Calculated properties

Task: estimate the PET-OMAD-S (machine-learned potential) result for the CaAg(100) surface [Cmcm] (8.1 Å thick film).
Answer: E_surf 0.69 J m⁻²

Task: estimate the LDA result for the ordered Mg0.25Cd0.75O(010) surface [Cm] (7.1 Å thick film).
Answer: ionization energy 6.20 eV

Task: estimate the GGA-PBEsol result for a (100) slab of InGaO3 (about 13 Å thick, orientation given in the ordered crystal's axes, with gadolinium in place of the outermost indium).
Answer: EA 4.25 eV

Task: estimate the GGA-PBE result for In2Ga4AlAuSb8 [Cm].
Answer: DOS near E_F (about ±0.4 eV) 0.238 states/eV per atom and mixing enthalpy with respect to Pm InGa2AlSb4 and Pm InGa2AuSb4 1.791 meV per atom